Calculated properties

When the reaction SiH4 → SiH3* + H* (dissociative adsorption) on clean titanium (0001) surface (A = 1.19 nm² per surface cell) is calculated with r²SCAN+rVV10 (remark: not checked against measurements; r2SCAN+rVV10's magnetism here may be an artefact), the product energy referenced to the separated reactants, at the energetically preferred site found is -2.82 eV.
We ran r²SCAN+rVV10 on the reaction Si-O + CH3OH → Si-OCH3 + H-O of one molecule with one Si-O bond in non-crystalline Zn2SiO4 (reaction at Si in 4-fold O coordination, cleaving a representative 1.62 Å bond to O that is linked to 1 Si and 2 Zn at 120° and 141° to the cleaved bond) (remark: this method missed its lab check on reaction energies; a learned potential made the glass; other bonds change too; the search is unsure in glasses with a metal) and found that its Δ_rE relative to the infinitely separated molecule and glass, negative if exoergic is 1.52 eV.
We ran r²SCAN+rVV10//rev-vdW-DF2 on the reaction Ni(CH3C(O)CHC(CH2)O)(acac)* → Ni(acac)* + CH3C(O)CHC(CH2)O* on Al-terminated NiAl(100) (acac: acetylacetonate) (remark: this method puts whole depositions too far uphill) and found that its ΔE of reaction with adsorbates at infinite separation is -1.04 eV.
When the Langmuir–Hinshelwood reaction O* + H2O* → 2 OH* on Rh(100) is calculated with RPBE//rev-vdW-DF2 (remark: not checked against measurements), the ΔE of reaction with adsorbates at infinite separation is -0.29 eV.
When the reaction Te-O + HF → Te-F + H-O of one molecule with one Te-O bond in non-crystalline TeO2 (at one 1.84 Å bond picked for a low transition state and for a low product, with the attacked Te bonded to 3 O, and the leaving O to 1 Te) is calculated with r²SCAN+rVV10 (remark: this method missed its lab check on reaction energies; a learned potential made the glass; the molecule splits at another bond first; the attacked bond doesn't fully break), the Δ_rE relative to the infinitely separated molecule and glass, negative if exoergic is -1.18 eV.
When the reaction Zr(CH3)* + H* → Zr* + CH4* on Si-terminated ZrSi2(021) (axes c < a < b) is calculated with rev-vdW-DF2 (remark: this method puts whole depositions too far uphill), the ΔE of reaction with adsorbates at infinite separation is 0.30 eV.
We ran r²SCAN+rVV10//rev-vdW-DF2 on dissociation of adsorbed Si2H6 into SiH3SiH2* and H* on Si-terminated NbSi2(10-12) bearing 7.8 CH3O per nm² (in-plane cell area 1.53 nm²) (remark: not checked against measurements; the surface itself rearranges; an adsorbed state may be short-lived; it may split as it lands) and found that its ΔE of reaction with adsorbates at infinite separation is 0.69 eV.
We ran rev-vdW-DF2 on the surface dissociation step SiHCl* + * → SiH* + Cl* on Co/Si-terminated CoSi2(110) (remark: not checked against measurements) and found that its ΔE of reaction with adsorbates at infinite separation is -0.40 eV.
When cleavage of bromine from surface-bound SiBr2CH3, with SiBrCH3 and Br both staying adsorbed, on Mo5Si3(110) terminated by silicon is calculated with optB88-vdW//rev-vdW-DF2 (remark: not checked against measurements), the ΔE of reaction with adsorbates at infinite separation is -0.94 eV.
We ran r²SCAN+rVV10 on the reaction OH* + HCOOH → O2CH* + H2O (surface group's replacement) on hydroxylated bixbyite In2O3(111) with 3.4×10¹⁴ cm⁻² bridging OH groups (A = 1.78 nm² per surface cell) (remark: not checked against measurements; the product isn't quite the equation's) and found that its reaction energy from separated reactants to separated products is -0.88 eV, its reaction energy excluding product desorption (separated reactants to adsorbed products) is -1.63 eV and its desorption energy of the gas-phase product is 0.75 eV.
When the AlCl2I* → AlCl2* + I* step on the (101) face of Al/Cu-terminated θ-CuAl2 is calculated with rev-vdW-DF2 (remark: this method puts whole depositions too far uphill), the ΔE of reaction with adsorbates at infinite separation is -0.13 eV.
When the surface reaction ZrCpCl3* + AlH3* → ZrCpCl2* + AlH3Cl* on the Al-terminated (110) surface of D0_23 ZrAl3 is calculated with rev-vdW-DF2 (remark: this method puts whole depositions too far uphill), the ΔE of reaction with adsorbates at infinite separation is -0.17 eV.
When the reaction Al(C2H5)2(hfac)* → Al(C2H5)2* + hfac* on Al/Cu-terminated η2-CuAl(001) (axes b < c < a) (hfac: hexafluoroacetylacetonate) is calculated with optB88-vdW//rev-vdW-DF2 (remark: this method puts whole depositions too far uphill), the ΔE of reaction with adsorbates at infinite separation is 0.78 eV.
We ran rev-vdW-DF2//r²SCAN+rVV10 on the etch step (*Ge)2GeBr2 → the surface without it + GeBr2(g) (GeBr2 leaving; once the site has reacted with 1 HBr) on slab of Ge(111) whose top-layer atoms are each capped with one Br (simulation cell of 1.25 nm²) (remark: r2SCAN+rVV10 missed its lab check on desorption; includes the relief of any strain from the step before; includes the strain of a crowded layer) and found that its reaction energy for infinitely separated products is -0.20 eV and its desorption energy E_des of the volatile product is 0.49 eV.
When the reaction Al-O + HCl → Al-Cl + H-O of one molecule with one Al-O bond in non-crystalline Al3O3N (one site picked for a low-lying product, d(Al–O) = 1.7 Å, ∠Al–O–Al = 166°, attacked Al bound to 4 O, leaving O to 2 Al) is calculated with r²SCAN+rVV10 (remark: this method missed its lab check on reaction energies; a learned potential made the glass; other bonds change too; the search is unsure in glasses with a metal; the molecule falls apart with no barrier; the attacked bond doesn't fully break), the Δ_rE relative to the infinitely separated molecule and glass, negative if exoergic is 0.11 eV.
When the reaction Ni(tmeda)Cl2* + H* → Ni(tmeda)Cl* + HCl* on Al-terminated Ni2Al3(10-11) (tmeda: tetramethylethylenediamine) is calculated with rev-vdW-DF2 (remark: this method puts whole depositions too far uphill), the ΔE of reaction with adsorbates at infinite separation is 1.61 eV.
When the reaction Si-H + HBr → Si-Br + H2 of one molecule with one Si-H bond in hydrogenated amorphous Si network (H12Si108) in which 10% of the atoms are H (one typical site, bond length 1.5 Å, first shell of attacked Si: H 1.50 Å, Si 2.33 Å, Si 2.35 Å, Si 2.48 Å, first shell of leaving H: 1 Si) is calculated with r²SCAN on r²SCAN+rVV10 geometries (remark: the same calculation in r2SCAN+rVV10 missed its lab check on reaction energies; a learned potential made the glass; some cells of the glass have a lower form), the reaction energy ΔE (from the isolated molecule and bare glass, byproduct released as gas, negative if favorable) is -0.11 eV.
We ran rev-vdW-DF2 on surface reaction SiH3CH3* → CH3* + SiH3* over Si-terminated tetragonal MoSi2(112) pre-covered by 19.4 Mo atoms per square nanometre (in-plane cell area 1.24 nm²) (remark: not checked against measurements; an adsorbed state may be short-lived; it may split as it lands; the surface itself rearranges; the layer rearranges into a lower form than its reference) and found that its ΔE of reaction with adsorbates at infinite separation is -1.29 eV.
When the etch step *NH2 + *NH → *N + NH3(g) (NH3 forming from NH2 and a neighbouring NH; once the site has reacted with 3 HBr) on clean TiN(100) surface (surface area of 1.16 nm² per cell) is calculated with rev-vdW-DF2//r²SCAN+rVV10 (remark: not checked against measurements; other bonds change too; the initial surface may have a lower form; the reference surface relaxed to a lower form), the reaction energy with products at infinite separation, best site found is -0.08 eV.
When the reaction Ru(dmbd)(CO)2* → Ru(dmbd)(CO)* + CO* on Al/Ru-terminated RuAl(110) (dmbd: 2,3-dimethylbutadiene) is calculated with RPBE//rev-vdW-DF2 (remark: this method puts whole depositions too far uphill), the ΔE of reaction with adsorbates at infinite separation is -0.67 eV.
We ran r²SCAN+rVV10//rev-vdW-DF2 on the reaction MoO2(acac)2* + H* → MoO2(acac)* + Hacac* on Mo(321) (Hacac: acetylacetone (enol), acac: acetylacetonate) (remark: this method puts whole depositions too far uphill) and found that its ΔE of reaction with adsorbates at infinite separation is -0.79 eV.
We ran rev-vdW-DF2//r²SCAN+rVV10 on the reaction H2S → SH* + H* (dissociative adsorption) on bare siloxane-terminated α-quartz SiO2(0001) (in-plane supercell area of 1.44 nm²) (remark: not checked against measurements) and found that its ΔE from isolated reactants to the product in its lowest-energy configuration found is -0.20 eV.
When the reaction Nb-O + HCl → Nb-Cl + H-O of one molecule with one Nb-O bond in non-crystalline Nb2O5 (attack on Nb bonded to 6 O, cleaving one typical 1.9 Å bond to O that links 3 Nb, at 106° and 131° to that bond) is calculated with rev-vdW-DF2 on r²SCAN+rVV10 geometries (remark: the same calculation in r2SCAN+rVV10 missed its lab check on reaction energies; a learned potential made the glass; other bonds change too; the search is unsure in glasses with a metal; the molecule falls apart with no barrier; the attacked bond doesn't fully break; includes a lasting rearrangement of the glass), the Δ_rE relative to the infinitely separated molecule and glass, negative if exoergic is 0.28 eV.
When the decomposition of surface-bound SiHF2 to surface-bound SiF2 and hydrogen adatom on Ir(100) is calculated with RPBE//rev-vdW-DF2 (remark: not checked against measurements), the ΔE of reaction with adsorbates at infinite separation is -1.18 eV.
When the reaction H* + H* → H2(g) (recombinative desorption) at the two atoms of the upper terrace's last dimer (Si-H and Ge-H) on stepped Si(001)-2x1:H surface, SB steps, rebonded edge structure (A = 4.73 nm² per surface cell) is calculated with r²SCAN+rVV10 (remark: not checked against measurements), the reaction energy ΔE_r to the isolated products is 1.80 eV, the E_rxn, adsorbed final state, no desorption is 1.76 eV and the desorption energy of the gas-phase product is 0.04 eV.
When the reaction Sn-O + HF → Sn-F + H-O of one molecule with one Sn-O bond in non-crystalline ZnSnO3 (mean value for 3 representative bonds) is calculated with r²SCAN on r²SCAN+rVV10 geometries (remark: the same calculation in r2SCAN+rVV10 missed its lab check on reaction energies; a learned potential made the glass; the search is unsure in glasses with a metal; many such bonds gave no path; at some sites the attacked bond doesn't fully break; at some sites it includes a lasting rearrangement of the glass), the Δ_rE relative to the infinitely separated molecule and glass, negative if exoergic is -0.21 eV.
When the etch step *TaBr + *Br → TaBr2(g) (the Ta is an adatom, and takes Br from the terrace) on Ta(110) with 0.8×10¹⁴ cm⁻² Br adsorbed on the terrace (surface area of 1.23 nm² per cell) is calculated with RPBE//r²SCAN+rVV10 (remark: not checked against measurements; its electronic state is in doubt; the open-shell product is less sure), the E_rxn to the isolated products is 4.70 eV.
We ran ωB97M-V//r²SCAN+rVV10 on the reaction SH* → S* + H* (decomposition of an adsorbed fragment; the group's H moves to a surface P atom that is three or more bonds from its site, and its S atom bonds to a surface In atom that is two bonds from its site) at two bonded surface atoms (In-SH and P-H) on otherwise clean InP(110) (1.47 nm² cell) (remark: not checked against measurements) and found that its reaction energy ΔE is 0.66 eV and its E_rxn to the product, at the best site located is 0.52 eV.
We ran RPBE//rev-vdW-DF2 on the SiHCl3* → SiHCl2* + Cl* reaction on CO-precovered (6.2 CO/nm²) RuSi(110) of CsCl type with Ru/Si termination (in-plane cell area 0.97 nm²) (remark: not checked against measurements; the surface itself rearranges) and found that its ΔE of reaction with adsorbates at infinite separation is 0.00 eV.
We ran RPBE//r²SCAN+rVV10 on the etch step *PH2 + *PH → *P + PH3(g) (PH3 forming from PH2 and a neighbouring PH; once the site has reacted with 3 HBr) on pristine GaP(110) (simulation cell of 1.25 nm²) (remark: not checked against measurements; other bonds change too; the initial surface may have a lower form) and found that its reaction energy (to the separated products, at the best site found) is -0.04 eV.
We ran r²SCAN+rVV10//rev-vdW-DF2 on the reaction Ti(N(CH3)2)2Cl2* + H* → Ti(N(CH3)2)2Cl* + HCl* on Si/Ti-terminated Ti5Si3(0001) (remark: this method puts whole depositions too far uphill; run without spin, with rev-vdW-DF2's change with spin added; the program warned about an electronic state) and found that its ΔE of reaction with adsorbates at infinite separation is 2.53 eV.
We ran rev-vdW-DF2//r²SCAN+rVV10 on the reaction C2H5* + H* → C2H6(g) (recombinative desorption) at two top atoms that face each other across a trough (Al-C2H5 and N-H) on (10-10) surface of AlN, otherwise clean (in-plane supercell area of 1.23 nm²) (remark: not checked against measurements; the initial surface has a lower form) and found that its ΔE_rxn (to separated products) is 1.01 eV.